DFT results

With DFT-PBEsol, we obtain for selenium substituting for bromine in ordered Na3OBr0.5Cl0.5 [No. 225] (1 in 4) a calculated max. energy gap near EF of 2.085 eV and a calculated gap between the highest occupied and lowest unoccupied levels of 0.000 eV.